Simulation summary

With a learned potential, we obtain for Y2BeO4 [No. 14] a MLIP-relaxed energy of the most stable alternative polymorph from a structure search relative to the MLIP-relaxed crystal of -32 meV per atom.
Calculations on La2NiSi [Amm2] with a learned potential yield a MLIP-relaxed energy of the most stable alternative polymorph from a structure search relative to the MLIP-relaxed crystal of 3 meV per atom.